First-principles data

We ran r2SCAN+rVV10 on the hafnium tin telluride HfSnTe4 (space group Pmn21) and found that its volumetric mass density is 6.61 g/cc, its energy relative to competing phases is 46 meV/atom and its cohesive energy is 3.91 eV atom⁻¹.

We ran r2SCAN+rVV10 on Rb2(NO2)Br (space group Cm) and found that its volumetric mass density is 3.07 g/cc, its energy relative to competing phases is 32 meV/atom and its cohesive energy is 3.59 eV atom⁻¹.

We ran r2SCAN on the scandium zirconium silicide Sc5Zr5Si6 (space group Amm2) and found that its net magnetic moment μ is 0.00 μB/atom.

When Cs2RuONI5 (space group Pnma) is calculated with r2SCAN+rVV10, the E_form is -0.92 eV atom⁻¹.

When the copper gallium chloride CuGaCl4 (space group P-42c) is calculated with r2SCAN+D4, the E_form is -1.14 eV atom⁻¹.

When LiBiSe2 (space group I41/amd) is calculated with HSE06, the calculated VBM–CBM gap is 0.84 eV.

We ran r2SCAN on Pb5Ti6O15(SeO3)2 (space group R-3m) and found that its atomic volume is 13.0 Å^3/atom.

When LuGaAl2 (space group P4/mmm) is calculated with r2SCAN, the net magnetic moment μ is 0.00 μB/atom.

When wurtz-stannite AgCd2GaSe4 (space group Pmn21) is calculated with r2SCAN+rVV10, the E_form is -0.62 eV atom⁻¹.

We ran r2SCAN on the calcium platinum arsenide CaPtAs (space group I41md) and found that its E_form is -1.15 eV atom⁻¹.

When Fe2IrZn intermetallic (space group P4/mmm) is calculated with r2SCAN, the transport spin polarization (negative if minority spins dominate) is 0.0 %, the lowest intraband plasma frequency over all polarization directions is 1.32 eV, the ħω_p (largest principal component) is 1.33 eV, the ρ × λ is 72.4 10⁻¹⁶ Ω m², the ρ × λ (best axis) is 68.8 10⁻¹⁶ Ω m² and the worst-axis ρλ product is 80.7 10⁻¹⁶ Ω m².

When rhenium ditelluride (space group F-43m) is calculated with r2SCAN+rVV10, the volumetric mass density is 9.90 g/cc, the energy relative to competing phases is 138 meV/atom and the cohesive energy is 4.36 eV atom⁻¹. In the lab, ReTe2 (orthorhombic, Pbca) shows a density of 9.712 g/cm³ (X-ray density).